DFT results

As1 Ba2 Br1 (No. 166) / rSCAN / CBM effective mass 0.46 m_0